Computed values

Crystal & Symmetry & Case & Functional & Result \\
\hline
ZrSSe & #187 & - & optB88-vdW & density of states within about 0.4 eV of the Fermi level 0.294 states/eV per atom \\
titanium vanadium silicide (Ti$_5$V$_3$Si$_8$) & #65 & - & SCAN & density of states within about 0.4 eV of the Fermi level 0.605 states/eV per atom \\
ordered W$_{0.5}$Mo$_{0.5}$Se$_{0.25}$Te$_{1.75}$ & #6 & neutral V$_\text{Te}$ defect (site 6 of 7), 24-site supercell & PBE+D3(BJ) & density of states within about 0.4 eV of the Fermi level 0.350 states/eV per atom \\
NbWSSe$_3$ & #156 & - & GFN1-xTB (tight binding) & density of states within about 0.4 eV of the Fermi level 0.561 states/eV per atom \\
Co2Cu & I4/mmm & neutral Cu-on-Co antisite, 27-atom cell & r2SCAN meta-GGA & density of states within about 0.4 eV of the Fermi level 0.744 states/eV per atom; spin polarisation near the Fermi level -61.26 %; net spin moment of the cell 30.41 μB; largest spin moment on one atom 1.908 μB \\
Si$_4$C$_3$Ge & #215 & P$_\text{Si}$ defect, substitution level 1/32 & r2SCAN+D3(BJ) & density of states within about 0.4 eV of the Fermi level 0.052 states/eV per atom \\
Mn$_2$P$_2$As$_3$Br$_2$Cl & #8 & - & vdW-DF-cx & density of states within about 0.4 eV of the Fermi level 0.230 states/eV per atom; spin polarisation near the Fermi level 20.79 %; largest spin moment on one atom 4.052 μB \\
Ti-Ga-Al compound Ti$_6$GaAl$_5$ & #12 & - & r2SCAN meta-GGA & density of states within about 0.4 eV of the Fermi level 0.761 states/eV per atom \\
niobium tungsten tin sulfide (NbW$_2$SnS$_8$) & #187 & Te$_\text{S}$ defect (site 2 of 4), substitution level 1/24 & r2SCAN+rVV10 & density of states within about 0.4 eV of the Fermi level 0.213 states/eV per atom \\
lead germanide (PbGe) & #216 & Al$_\text{Pb}$ defect, doped with 25% aluminum & DFT-LDA & density of states within about 0.4 eV of the Fermi level 0.292 states/eV per atom \\
niobium tungsten molybdenum selenide (NbWMo$_2$Se$_8$) & #187 & - & r2SCAN+rVV10 & density of states within about 0.4 eV of the Fermi level 0.225 states/eV per atom \\
Hf$_3$P$_2$Se$_3$ & #189 & - & DFT (PBE) & density of states within about 0.4 eV of the Fermi level 0.253 states/eV per atom \\
Ag-Cu-Sn compound Ag$_5$CuSn$_2$ & #6 & Au$_\text{Ag}$ defect (site 2 of 5), with 20% gold and +0.8% equibiaxial strain parallel to (001) in the ordered crystal's frame & LDA (VWN) & density of states within about 0.4 eV of the Fermi level 0.276 states/eV per atom \\
hcp Sr & P63/mmc & - & PBE+D3(BJ) & density of states within about 0.4 eV of the Fermi level 1.416 states/eV per atom \\
CuGaAl4O8 & F-43m & neutral Li interstitial, 28-atom cell & DFT-LDA & density of states within about 0.4 eV of the Fermi level 0.067 states/eV per atom \\
NbMoSSe$_3$ & #156 & As$_\text{S}$ defect (next to 3 Nb), substitution level 1/6 & DFT-LDA & density of states within about 0.4 eV of the Fermi level 0.395 states/eV per atom \\